DFT results

r2SCAN meta-GGA predicts that the a-SiO2–Cr3Ta interface (remark: a learned potential made the glass; the effective work function missed its lab check) has a W_sep (unrelaxed) of 1.898 J/m².
HSE06+SOC predicts that electrons in Zn2Al2S5 (P21) has a Seebeck coefficient α for a doping density of 1e+21/cm³ at 600 K of -91 uV/K.
r2SCAN meta-GGA gives orthorhombic Mg4AuBi (Pmc21) an Au-site Vzz of -15.1 ×10²¹ V/m², a quadrupole asymmetry parameter for gold of 0.62, an unsigned quadrupole coupling constant (QCC) of Au of 200 MHz and a highest Au NQR frequency of 106 MHz.
r2SCAN meta-GGA predicts that the 197Au Mössbauer spectrum of Ca8MgAu2 (C2/m) has a Mössbauer quadrupole splitting of gold of -0.53 mm/s, an Au-site Vzz of -4.92 ×10²¹ V/m² and a quadrupole asymmetry parameter for gold of 0.27.
r2SCAN meta-GGA gives gold-197 Mössbauer spectra of orthorhombic TiNbAuGa (Pmmm) a Mössbauer quadrupole splitting of gold of -2.86 mm/s, an Au-site Vzz of -24.4 ×10²¹ V/m² and a quadrupole asymmetry parameter for gold of 0.81.
r2SCAN meta-GGA gives rhombohedral LaMn2Si (R3m) a Neel temperature of 1060 K, a mean-field critical temperature of 2110 K, a magnon bandwidth of 318 meV and a spin-wave velocity vsw (maximum) of 73 km s⁻¹.
r2SCAN with HSE06 band edges predicts that the CdZnTe2(110)–TaIr interface (remark: this method failed its lab check) has a Schottky barrier to the conduction band of 0.23 eV.
r2SCAN+rVV10 gives triclinic Li2HgGa2I6 (P-1) an unsigned quadrupole coupling constant (QCC) of Hg of 763 MHz and a highest Hg NQR frequency of 382 MHz.
r2SCAN meta-GGA predicts that orthorhombic SnSbO4 (Cmmm) (temperature: 600 K) has a four-phonon share of heat-carrying phonon scattering in per cent of 13 and a percentage contribution of tunneling to thermal conductivity of 21.
r2SCAN meta-GGA gives gold-197 Mössbauer spectra of monoclinic Mg8RhAu2 (C2/m) a Mössbauer quadrupole splitting of gold of 1.39 mm/s, an Au-site Vzz of 12.3 ×10²¹ V/m² and a quadrupole asymmetry parameter for gold of 0.64.
r2SCAN meta-GGA gives monoclinic K3BiF7 (Cm) an effective electron mass at 8° to the a direction of 16 m_0 and an electron effective mass at 8° from the normal to the ab plane of 30 m_0.
r2SCAN+rVV10 with HSE06 band edges predicts that O on Se's site in Ba2OSe (Pmn21) has a donor level (+1/0) above Ev of 0.43 eV.